Calculated properties

| formula | system | theory | result |
|---|---|---|---|
| the second intermediate in the aqueous cleavage of the Si-N bond of SiF3-NHSiH3 (a cluster model of silicon nitride) by H3PO4 | 1 further explicit water, etchant at 1 mol/L, associative path; at this point: adduct | ωB97M-V/SMD//B3LYP-D4 | Si–N(leaving group) Wiberg bond index 0.46; IAO charge on the central Si atom 2.03 e; leaving-nitrogen IAO charge -0.95 e; WBI(Si–O, new bond) 0.62 |
| intermediate in the aqueous cleavage of the Si-N bond of Si(OH)3-NH2 (a cluster model of silicon nitride) by OH⁻ | 6 further explicit waters, etchant at 1 mol/L, associative path; at this point: adduct | ωB97M-V/SMD//B3LYP-D4 | Si–N(leaving group) Wiberg bond index 0.36; IAO charge on the central Si atom 1.82 e; leaving-nitrogen IAO charge -0.76 e |
| TS1 of aqueous Si-N bond scission by H2O in the SiN cluster model Si(NH2)2(OH)-NHSiH3 | 6 further explicit waters, in pure water, associative path; at this point: Si-O forms | ωB97M-V/SMD//B3LYP-D4 | Si–N(leaving group) Wiberg bond index 0.76; IAO charge on the central Si atom 1.75 e; leaving-nitrogen IAO charge -1.19 e; Wiberg index of the developing Si···O bond 0.18 |
| intermediate 3 for the H3PO4-mediated scission of the Si–N bond in SiF3–NHSi(OH)3 (model cluster for SiNₓ) in water | 3 further explicit waters, etchant at 1 mol/L, associative path; at this point: adduct | ωB97M-V/SMD//B3LYP-D4 | Si–N(leaving group) Wiberg bond index 0.45; IAO charge on the central Si atom 1.94 e; leaving-nitrogen IAO charge -0.97 e |
| third intermediate, HF2⁻(aq) cleavage of Si-N in SiF3-NHSiF3 (Si₃N₄ cluster) | 3 further explicit waters, etchant at 1 mol/L, associative path; at this point: adduct | ωB97M-V/SMD//B3LYP-D4 | Si–N(leaving group) Wiberg bond index 0.59; IAO charge on the central Si atom 1.96 e; leaving-nitrogen IAO charge -1.22 e; WBI(Si–O, new bond) 0.36 |
| the second intermediate in the aqueous cleavage of the Si-N bond of Si(NHSiH3)(NH2)2-NH2 (a cluster model of silicon nitride) by HF with HCl | 3 further explicit waters, etchant at 1 mol/L, its parts already together, associative path; at this point: adduct | ωB97M-V/SMD//B3LYP-D4 | Si–N(leaving group) Wiberg bond index 0.88; IAO charge on the central Si atom 1.74 e; leaving-nitrogen IAO charge -1.03 e; WBI(Si–O, new bond) 0.43 |
| earliest intermediate of aqueous H3PO4/H3O⁺ cleavage of the Si-N bond of the silicon nitride cluster Si(NH2)F2-N(SiH3)2 | 3 further explicit waters, etchant at 1 mol/L, its parts already together, associative path; at this point: adduct | ωB97M-V/SMD//B3LYP-D4 | Si–N(leaving group) Wiberg bond index 0.79; IAO charge on the central Si atom 1.91 e; leaving-nitrogen IAO charge -1.32 e; WBI(Si–O, new bond) 0.47 |
| second intermediate in the aqueous cleavage of the Si-N bond of Si(OH)F2-NHSiH3 (a cluster model of silicon nitride) by HO2⁻ (keeping its O-O bond) | 3 further explicit waters, etchant at 1 mol/L, associative path; at this point: adduct | ωB97M-V/SMD//B3LYP-D4 | Si–N(leaving group) Wiberg bond index 0.45; IAO charge on the central Si atom 1.93 e; leaving-nitrogen IAO charge -0.98 e |
| third intermediate in the aqueous cleavage of the Si-N bond of Si(OSiH3)(NH2)2-NHSiH3 (a cluster model of silicon oxynitride) by water (helped by NH3) | 3 further explicit waters, etchant at 1 mol/L, associative path; at this point: adduct | ωB97M-V/SMD//B3LYP-D4 | Si–N(leaving group) Wiberg bond index 0.75; IAO charge on the central Si atom 1.75 e; leaving-nitrogen IAO charge -1.18 e |
| first intermediate of Si-N bond cleavage by HF2⁻ in the silicon nitride cluster model Si(NH2)2(OH)-NHSiH3 in aqueous solution | 1 further explicit water, etchant at 1 mol/L, associative path; at this point: adduct | ωB97M-V/SMD//B3LYP-D4 | Si–N(leaving group) Wiberg bond index 0.75; IAO charge on the central Si atom 1.80 e; leaving-nitrogen IAO charge -1.19 e; WBI(Si–F, new bond) 0.47 |
| third saddle point on the path by which the OH⁻ anion cleaves the Si–N bond of the silicon nitride model compound Si(NH2)2(OH)-NHSiH3 in water | 4 further explicit waters, etchant at 1 mol/L, associative path; at this point: H transfer | ωB97M-V/SMD//B3LYP-D4 | Si–N(leaving group) Wiberg bond index 0.48; IAO charge on the central Si atom 1.76 e; leaving-nitrogen IAO charge -1.04 e |
| second intermediate in the H3PO4-assisted hydrolysis of the Si–N bond of Si(NHSiH3)2F-NHSiH3 (silicon nitride cluster model) in aqueous solution | 3 further explicit waters, etchant at 1 mol/L, associative path; at this point: adduct | ωB97M-V/SMD//B3LYP-D4 | Si–N(leaving group) Wiberg bond index 0.52; leaving-nitrogen IAO charge -0.95 e |
| fifth transition state in the aqueous cleavage of the Si-N bond of Si(NH2)F2-NHSiH3 (a cluster model of silicon nitride) by H2PO4⁻ | 3 further explicit waters, etchant at 1 mol/L, associative path; at this point: Si-N breaks | ωB97M-V/SMD//B3LYP-D4 | Si–N(leaving group) Wiberg bond index 0.04; IAO charge on the central Si atom 1.94 e; leaving-nitrogen IAO charge -1.02 e |
| fourth transition state in the aqueous cleavage of the Si-N bond of Si(OSiH3)2(NH2)-NHSiH3 (a cluster model of silicon oxynitride) by H2F3⁻ | 3 further explicit waters, etchant at 1 mol/L, associative path; at this point: Si-N breaks | ωB97M-V/SMD//B3LYP-D4 | Si–N(leaving group) Wiberg bond index 0.09; IAO charge on the central Si atom 1.92 e; leaving-nitrogen IAO charge -1.00 e |
| transition state 3 for Si-N bond scission of Si(NH2)2(OH)-NHSiH3 (cluster model of Si3N4) by H2O in water | 4 further explicit waters, in pure water, associative path; at this point: H transfer | ωB97M-V/SMD//B3LYP-D4 | Si–N(leaving group) Wiberg bond index 0.52; IAO charge on the central Si atom 1.77 e; leaving-nitrogen IAO charge -1.03 e |
| first intermediate of Si-N bond cleavage by H2PO4⁻ in the silicon nitride cluster model Si(NH2)F2-N(SiH3)2 in aqueous solution | 3 further explicit waters, etchant at 1 mol/L, associative path; at this point: adduct | ωB97M-V/SMD//B3LYP-D4 | Si–N(leaving group) Wiberg bond index 0.72; IAO charge on the central Si atom 1.86 e; leaving-nitrogen IAO charge -1.32 e; WBI(Si–O, new bond) 0.60 |